[Stillinger-Weber (force field)] Hg2STe [P-4m2], -0.5% biaxial strain in the (001) plane: energy relative to the unstrained structure = 0.219 meV atom⁻¹, avg. in-plane stress (+ = tension) = -0.239 GPa
[DFT-PBEsol] Cr3Fe3GaBi [Pm], -4.5% uniaxial strain along [100], other dimensions held (remark: doubtful): energy relative to the unstrained structure = 21.22 meV atom⁻¹
[PET-MAD-S 1.6 (machine-learned potential)] Ta2WCN2 [Pm], -2.4% biaxial strain in the (010) plane: energy relative to the unstrained structure = 27.04 meV atom⁻¹, avg. in-plane stress (+ = tension) = -15.72 GPa
[PET-OMat-S (machine-learned potential)] Zr2Mo5CrN8 [P2/m], +1.2% biaxial strain in the (001) plane: energy relative to the unstrained structure = 4.070 meV atom⁻¹, avg. in-plane stress (+ = tension) = 5.087 GPa
[PBE+D3(BJ)] LaLuO3 [P3m1], +0.8% uniaxial strain along [0001]: energy relative to the unstrained structure = 0.329 meV atom⁻¹, uniaxial tensile stress (negative in compression) = 0.901 GPa
[DFT (r2SCAN)] ZnI2O6 [P21], +1.5% biaxial strain in the (001) plane, other dimensions held: energy relative to the unstrained structure = 1.257 meV atom⁻¹, avg. in-plane stress (+ = tension) = 1.266 GPa
[GFN1-xTB (tight binding)] ordered Ge0.625Si0.375 [Cm], +4.5% uniaxial strain along [100], other dimensions held: energy relative to the unstrained structure = 18.18 meV atom⁻¹, uniaxial tensile stress (negative in compression) = 5.189 GPa
[Vashishta (force field)] InP, -1% biaxial strain in the (001) plane: energy relative to the unstrained structure = 1.530 meV atom⁻¹, avg. in-plane stress (+ = tension) = -0.978 GPa
[PET-OMat-S (machine-learned potential)] FeAlF5 [Immm], +2.25% uniaxial strain along [010]: energy relative to the unstrained structure = 2.299 meV atom⁻¹, uniaxial tensile stress (negative in compression) = 2.626 GPa
[DFT-PBEsol] 3R-CuRhO2, +0.75% shear strain between [0001] and [1-100]: energy relative to the unstrained structure = 0.055 meV atom⁻¹, shear stress component = 0.202 GPa
[EAM (force field)] CoNi2Cu [P2/m], -3.6% biaxial strain in the (010) plane: energy relative to the unstrained structure = 31.16 meV atom⁻¹, avg. in-plane stress (+ = tension) = -12.64 GPa
[DFT (LDA)] InAs, +0.75% uniaxial strain along [111]: energy relative to the unstrained structure = 0.330 meV atom⁻¹, uniaxial tensile stress (negative in compression) = 0.669 GPa
[PET-OMAD-S (machine-learned potential)] Ti3CN2 [P-3m1], +1.5% biaxial strain in the (11-20) plane: energy relative to the unstrained structure = 7.058 meV atom⁻¹, avg. in-plane stress (+ = tension) = 7.696 GPa
[vdW-DF-C09] BaSrZrTiO6 [Pmm2], +0.75% uniaxial strain along [001]: energy relative to the unstrained structure = 0.453 meV atom⁻¹, uniaxial tensile stress (negative in compression) = 1.414 GPa
[GFN1-xTB (tight binding)] orthorhombic NiSi [Pnma], +1% uniaxial strain along [010], other dimensions held (remark: doubtful: it relaxed to a cell whose proportions differ from the given one's by over 8%): energy relative to the unstrained structure = 0.621 meV atom⁻¹, uniaxial tensile stress (negative in compression) = 1.010 GPa
[PET-OMAD-S (machine-learned potential)] NbO2 [C2/m], +2.25% biaxial strain in the (001) plane, other dimensions held: energy relative to the unstrained structure = 25.28 meV atom⁻¹, avg. in-plane stress (+ = tension) = 9.436 GPa
[MACE-MPA-0 (machine-learned potential)] MgZnSn2O6 [R3], -1.5% biaxial strain in the (0001) plane: energy relative to the unstrained structure = 5.577 meV atom⁻¹, avg. in-plane stress (+ = tension) = -5.127 GPa
[DFT (r2SCAN)] GeSc2Se2Te2 [I-4m2], +1.6% biaxial strain in the (001) plane, other dimensions held: energy relative to the unstrained structure = 6.052 meV atom⁻¹, avg. in-plane stress (+ = tension) = 2.262 GPa
[DFT-PBEsol] TlBiSe2 [R-3m], -1% biaxial strain in the (0001) plane: energy relative to the unstrained structure = 1.279 meV atom⁻¹, avg. in-plane stress (+ = tension) = -0.675 GPa
[SevenNet-l3i5 (machine-learned potential)] γ-MgH2, -1% biaxial strain in the (001) plane: energy relative to the unstrained structure = 0.550 meV atom⁻¹, avg. in-plane stress (+ = tension) = -0.889 GPa
[DFT-PBE] ZrMo2O8, atomically thin sheet, +2% biaxial strain in its plane: energy relative to the unstrained structure = 4.925 meV atom⁻¹, average in-plane stress (tensile positive) = 1.586 N/m
[PET-MAD-S 1.6+D3(BJ) (machine-learned potential)] Se3Cl2 [P2_1/c], -2.4% uniaxial strain along [100]: energy relative to the unstrained structure = 1.186 meV atom⁻¹, uniaxial tensile stress (negative in compression) = -0.619 GPa
[DFT-PBE] ordered HgS0.5Se0.5 [P3m1], -1.2% biaxial strain in the (0001) plane: energy relative to the unstrained structure = 2.073 meV atom⁻¹, avg. in-plane stress (+ = tension) = -0.964 GPa
[PET-OMat-S+D3(BJ) (machine-learned potential)] willemite-II Si3N4 [I-43d], +0.75% uniaxial strain along [111]: energy relative to the unstrained structure = 0.864 meV atom⁻¹, uniaxial tensile stress (negative in compression) = 3.830 GPa
[vdW-DF] HfSSe [P3m1], +1% biaxial strain in the (0001) plane: energy relative to the unstrained structure = 2.158 meV atom⁻¹, avg. in-plane stress (+ = tension) = 1.322 GPa
[DFT-PBEsol] ordered InP0.4Sb0.6 [Imm2], +2% uniaxial strain along [010]: energy relative to the unstrained structure = 2.479 meV atom⁻¹, uniaxial tensile stress (negative in compression) = 1.296 GPa
[MACE-MPA-0 (machine-learned potential)] TaWS4, atomically thin sheet, +1.5% uniaxial strain in its plane, at right angles to a shortest lattice vector, other dimensions held: energy relative to the unstrained structure = 2.417 meV atom⁻¹, 2D uniaxial stress σ (positive in tension) = 1.660 N/m
[DFT (LDA)] Ge4S2SeTe [Pm], +2% biaxial strain in the (001) plane, other dimensions held: energy relative to the unstrained structure = 5.337 meV atom⁻¹, avg. in-plane stress (+ = tension) = 2.110 GPa
[PET-MAD-S 1.6 (machine-learned potential)] ordered PtGe0.5Si0.5 [Pmn2_1], +1.5% biaxial strain in the (001) plane: energy relative to the unstrained structure = 4.470 meV atom⁻¹, avg. in-plane stress (+ = tension) = 2.899 GPa
[DFT (r2SCAN)] Ga5AlSb6 [P3m1], +1.5% biaxial strain in the (11-20) plane, other dimensions held: energy relative to the unstrained structure = 4.923 meV atom⁻¹, avg. in-plane stress (+ = tension) = 1.843 GPa
[PET-OMat-S (machine-learned potential)] SnSe, atomically thin sheet, -0.75% biaxial strain in its plane: energy relative to the unstrained structure = 1.281 meV atom⁻¹, average in-plane stress (tensile positive) = -0.599 N/m
[CHGNet 0.3.0 (machine-learned potential)] HfTiTaN3 [P-3m1], +1.5% biaxial strain in the (0001) plane, other dimensions held: energy relative to the unstrained structure = 6.835 meV atom⁻¹, avg. in-plane stress (+ = tension) = 7.058 GPa